DFT results

## Mg6Ir2Cu intermetallic (space group P-3m1, no. 164)
GGA-PBEsol results
C33: 166.8 GPa
C44: 21.22 GPa
ν (Hill average): 0.348
polycrystalline longitudinal sound velocity: 4.343 km s⁻¹
shear sound speed (polycrystalline): 2.096 km s⁻¹
Debye temperature Θ_D from the average sound velocity: 276.3 K

## TiWNi2Zn2 (space group P-3m1)
GGA-PBEsol results
C33: 359.3 GPa
C44: 55.12 GPa
directionally averaged bare plasma frequency: 3.644 eV
Drude plasma frequency for light polarized in the basal plane: 2.979 eV
Drude ħω_p (c-axis component): 4.701 eV
mean ρ_0 × λ over crystal directions: 15.17 10⁻¹⁶ Ω m²

## MgLiSeCl (space group R3m, no. 160)
GGA-PBEsol results
C33: 44.17 GPa
C44: 8.15 GPa
ν (Hill average): 0.353
polycrystalline longitudinal sound velocity: 4.222 km s⁻¹
shear sound speed (polycrystalline): 2.014 km s⁻¹
Debye temperature Θ_D from the average sound velocity: 233.9 K

## ordered Ti0.5Zr0.5B2 (space group P6/mmm, no. 191)
GGA-PBEsol results
C33: 462.7 GPa
C44: 268.3 GPa
ν (Hill average): 0.127
polycrystalline longitudinal sound velocity: 10.43 km s⁻¹
shear sound speed (polycrystalline): 6.817 km s⁻¹
Debye temperature Θ_D from the average sound velocity: 1060 K

## Rb2AsBr5 (space group I4mm, no. 107)
GGA-PBEsol results
C33: 17.02 GPa
C44: 7.82 GPa
highest Gamma-point phonon wavenumber of the calculated cell: 275.6 cm⁻¹
ν (Hill average): 0.264
polycrystalline longitudinal sound velocity: 2.288 km s⁻¹
shear sound speed (polycrystalline): 1.296 km s⁻¹

## BaCdAl intermetallic (space group I4/mmm, no. 139)
GGA-PBEsol results
C33: 30.76 GPa
C44: 14.88 GPa
ν (Hill average): 0.224
polycrystalline longitudinal sound velocity: 3.028 km s⁻¹
shear sound speed (polycrystalline): 1.806 km s⁻¹
Debye temperature Θ_D from the average sound velocity: 192.5 K

## LaCoBN (space group P4/nmm)
HSE results
C33: 318.2 GPa
C44: 68.56 GPa
ν (Hill average): 0.293
polycrystalline longitudinal sound velocity: 6.232 km s⁻¹
shear sound speed (polycrystalline): 3.370 km s⁻¹
Debye temperature Θ_D from the average sound velocity: 481.2 K

## In4NAs2P (space group R3m, no. 160)
GGA-PBEsol results
C33: 127.8 GPa
C44: 23.95 GPa
ν (Hill average): 0.329
empirically predicted hardness H_V: 3.855 GPa
polycrystalline longitudinal sound velocity: 4.216 km s⁻¹
shear sound speed (polycrystalline): 2.128 km s⁻¹

## Zn7S5Te2 (space group R3m, no. 160)
GGA-PBEsol results
C33: 127.0 GPa
C44: 25.34 GPa
ν (Hill average): 0.303
polycrystalline longitudinal sound velocity: 4.725 km s⁻¹
shear sound speed (polycrystalline): 2.514 km s⁻¹
Debye temperature Θ_D from the average sound velocity: 300.5 K

## MgB2S4 (space group I4/m)
GGA-PBEsol results
C33: 175.8 GPa
C44: 15.34 GPa
ν (Hill average): 0.229
polycrystalline longitudinal sound velocity: 5.557 km s⁻¹
shear sound speed (polycrystalline): 3.296 km s⁻¹
Debye temperature Θ_D from the average sound velocity: 424.3 K

## Lu2RuNi3 intermetallic (space group R-3m, no. 166)
GGA-PBEsol results
C33: 258.6 GPa
C44: 57.65 GPa
ν (Hill average): 0.328
polycrystalline longitudinal sound velocity: 4.520 km s⁻¹
shear sound speed (polycrystalline): 2.285 km s⁻¹
Debye temperature Θ_D from the average sound velocity: 311.1 K

## hafnium rhodium nickel boride Hf3Rh3Ni2B (space group P-62m, no. 189)
GGA-PBEsol results
C33: 312.9 GPa
C44: 104.6 GPa
ν (Hill average): 0.297
polycrystalline longitudinal sound velocity: 5.239 km s⁻¹
shear sound speed (polycrystalline): 2.816 km s⁻¹
Debye temperature Θ_D from the average sound velocity: 389.2 K

## V4GeSiN2 (space group P-6m2, no. 187)
GGA-PBEsol results
C33: 343.1 GPa
C44: 141.7 GPa
ν (Hill average): 0.298
polycrystalline longitudinal sound velocity: 7.506 km s⁻¹
shear sound speed (polycrystalline): 4.027 km s⁻¹
Debye temperature Θ_D from the average sound velocity: 599.6 K

## AuCa2O2Br (space group R-3m, no. 166)
DFT-LDA results
C33: 126.0 GPa
C44: 21.42 GPa
ν (Hill average): 0.339
polycrystalline longitudinal sound velocity: 4.290 km s⁻¹
shear sound speed (polycrystalline): 2.116 km s⁻¹
Debye temperature Θ_D from the average sound velocity: 266.5 K

## Au3SbSeTe3 (space group R3m, no. 160)
GGA-PBEsol results
C33: 80.88 GPa
C44: 23.26 GPa
ν (Hill average): 0.314
polycrystalline longitudinal sound velocity: 3.077 km s⁻¹
shear sound speed (polycrystalline): 1.603 km s⁻¹
Debye temperature Θ_D from the average sound velocity: 182.0 K

## BaMgSe2 (space group P63/mmc)
SG4 results
C33: 97.31 GPa
C44: 28.43 GPa
ν (Hill average): 0.289
polycrystalline longitudinal sound velocity: 4.040 km s⁻¹
shear sound speed (polycrystalline): 2.201 km s⁻¹
Debye temperature Θ_D from the average sound velocity: 245.2 K